Q: What does Stillinger-Weber (force field) give for Cd2Zn5S5Se2 (space group R3m)?
A: The polycrystalline shear modulus in the Voigt-Reuss-Hill approximation is 36.03 GPa, the E_VRH is 93.72 GPa, the single-crystal elastic constant C11 is 127.8 GPa, the single-crystal elastic constant C12 is 51.87 GPa, the single-crystal elastic constant C13 is 51.92 GPa and the single-crystal elastic constant C33 is 138.3 GPa.

Task: estimate the PET-OMat-S (machine-learned potential) result for PbGe7SeTe7 (space group Cm).
Answer: polycrystalline shear modulus in the Voigt-Reuss-Hill approximation 16.80 GPa, E_VRH 42.50 GPa, VRH Poisson's ratio 0.265, longitudinal sound velocity vl (polycrystalline) 2.950 km/s, polycrystalline shear wave velocity 1.668 km/s and elastic-constant Debye temperature TD 179.8 K

Task: estimate the PET-OMat-S (machine-learned potential) result for Co3PdMn2 (space group Amm2).
Answer: polycrystalline shear modulus in the Voigt-Reuss-Hill approximation 96.20 GPa, E_VRH 248.9 GPa, VRH Poisson's ratio 0.293, longitudinal sound velocity vl (polycrystalline) 5.915 km/s, polycrystalline shear wave velocity 3.198 km/s and elastic-constant Debye temperature TD 469.9 K

Task: estimate the MACE-MPA-0 (machine-learned potential) result for WFeCo4Al2 (space group R-3m).
Answer: polycrystalline shear modulus in the Voigt-Reuss-Hill approximation 62.37 GPa, E_VRH 172.1 GPa, single-crystal elastic constant C11 371.4 GPa, single-crystal elastic constant C12 188.4 GPa, single-crystal elastic constant C13 150.1 GPa and single-crystal elastic constant C33 423.4 GPa

Task: estimate the PET-MAD-S 1.6 (machine-learned potential) result for vacancy-ordered double perovskite Rb2SeBr6.
Answer: polycrystalline shear modulus in the Voigt-Reuss-Hill approximation 5.99 GPa, E_VRH 15.56 GPa, single-crystal elastic constant C11 17.25 GPa, single-crystal elastic constant C12 10.76 GPa, single-crystal elastic constant C44 9.02 GPa and VRH Poisson's ratio 0.299

Q: What does PET-OMAD-S (machine-learned potential) give for B4P3Bi (space group I-42m)?
A: The polycrystalline shear modulus in the Voigt-Reuss-Hill approximation is 106.4 GPa, the E_VRH is 254.8 GPa, the single-crystal elastic constant C11 is 251.7 GPa, the single-crystal elastic constant C12 is 79.33 GPa, the single-crystal elastic constant C13 is 86.89 GPa and the single-crystal elastic constant C33 is 252.0 GPa.

Q: What does GFN1-xTB (tight binding) give for Nb8Cu (space group I4/mmm)?
A: The polycrystalline shear modulus in the Voigt-Reuss-Hill approximation is 25.84 GPa, the E_VRH is 70.84 GPa, the single-crystal elastic constant C11 is 104.9 GPa, the single-crystal elastic constant C12 is 87.76 GPa, the single-crystal elastic constant C13 is 78.47 GPa and the single-crystal elastic constant C33 is 122.9 GPa.

Q: What does PET-OMat-S+D3(BJ) (machine-learned potential) give for W2MoSe3STe2 (space group P1) (P1 ordering, 46% unlike pairs)?
A: The polycrystalline shear modulus in the Voigt-Reuss-Hill approximation is 34.41 GPa, the E_VRH is 85.56 GPa, the frequency of the highest optical mode at Γ in the computed cell is 384.8 cm⁻¹, the energy per atom referenced to the Cm-ordered phase with 42% unlike pairs is 5.041 meV atom⁻¹ and the VRH Poisson's ratio is 0.243.

Task: estimate the HISS result for CaNiSi2 (space group R-3m) (remark: doubtful: differences from other cells or methods may come from unequal k-meshes, smearings or other settings).
Answer: polycrystalline shear modulus in the Voigt-Reuss-Hill approximation 54.56 GPa and E_VRH 136.7 GPa

Task: estimate the optPBE-vdW result for SrPbCl6 (space group R-3).
Answer: polycrystalline shear modulus in the Voigt-Reuss-Hill approximation 6.10 GPa, E_VRH 15.84 GPa, single-crystal elastic constant C11 12.73 GPa, single-crystal elastic constant C12 6.70 GPa and single-crystal elastic constant C13 16.08 GPa

Task: estimate the MACE-MPA-0 (machine-learned potential) result for BaSrZn2Sn2 (space group P-3m1).
Answer: polycrystalline shear modulus in the Voigt-Reuss-Hill approximation 20.98 GPa, E_VRH 51.97 GPa, single-crystal elastic constant C11 83.34 GPa, single-crystal elastic constant C12 26.81 GPa, single-crystal elastic constant C13 24.98 GPa and single-crystal elastic constant C33 27.90 GPa

Q: What does SevenNet-0 (machine-learned potential) give for HfMgTi2Sb2 (space group I4mm)?
A: The polycrystalline shear modulus in the Voigt-Reuss-Hill approximation is 6.44 GPa, the E_VRH is 18.77 GPa, the single-crystal elastic constant C11 is 80.37 GPa, the single-crystal elastic constant C12 is 55.87 GPa, the single-crystal elastic constant C13 is 72.88 GPa and the single-crystal elastic constant C33 is 127.2 GPa.

Task: estimate the PET-MAD-S 1.6 (machine-learned potential) result for LaHg2Al (space group Fm-3m).
Answer: polycrystalline shear modulus in the Voigt-Reuss-Hill approximation 8.70 GPa, E_VRH 25.07 GPa, single-crystal elastic constant C11 84.52 GPa, single-crystal elastic constant C12 63.45 GPa, single-crystal elastic constant C44 7.66 GPa and VRH Poisson's ratio 0.441

Q: What does SevenNet-l3i5 (machine-learned potential) give for PbPtO4 (space group P2/m)?
A: The polycrystalline shear modulus in the Voigt-Reuss-Hill approximation is 52.38 GPa, the E_VRH is 130.1 GPa, the VRH Poisson's ratio is 0.242, the longitudinal sound velocity vl (polycrystalline) is 3.974 km/s, the polycrystalline shear wave velocity is 2.318 km/s and the elastic-constant Debye temperature TD is 323.6 K.

Task: estimate the PET-OMat-S (machine-learned potential) result for PtBi (space group P63/mmc) (lattice fixed to that of PtSb).
Answer: polycrystalline shear modulus in the Voigt-Reuss-Hill approximation 31.46 GPa, E_VRH 88.67 GPa, single-crystal elastic constant C11 196.7 GPa, single-crystal elastic constant C12 158.8 GPa, single-crystal elastic constant C13 135.6 GPa and single-crystal elastic constant C33 212.3 GPa

Q: What does MACE-MPA-0 (machine-learned potential) give for Co2B (space group P63/mmc)?
A: The polycrystalline shear modulus in the Voigt-Reuss-Hill approximation is 104.0 GPa, the E_VRH is 268.8 GPa, the single-crystal elastic constant C11 is 345.3 GPa, the single-crystal elastic constant C12 is 143.8 GPa, the single-crystal elastic constant C13 is 153.5 GPa and the single-crystal elastic constant C33 is 345.2 GPa.